DFT results

Q: What does Boltzmann equation in r2SCAN+U+rVV10 give for VMoO5 (P4/n) (remark: without scattering by spins)?
A: The lattice thermal conductivity along the least conductive direction at 300 K (BTE, r2SCAN+U) is 2.93 W/(m·K), the κL,max/κL,min at 300 K from the r²SCAN+U phonon BTE is 2.43, the Tr(κph)/3 at 300 K from the phonon Boltzmann equation at the r2SCAN+U level is 5.72 W/(m·K) and the average lattice thermal conductivity at 300 K for a grain size of 20 nm (r2SCAN+U+rVV10) is 2.8 W/(m·K).